DFT results

B2GP-PLYP-D3(BJ)//ωB97X-D3(BJ) run on gaseous CoH(iPr-amd)⁺, quintet, cation of: (N,N'-diisopropylacetamidinato)hydridocobalt (remark: the singlet is spin-contaminated, so the true gap may differ much; a ground state's spin is unsure) finished: ΔE_elec(singlet − quintet) = 0.65 eV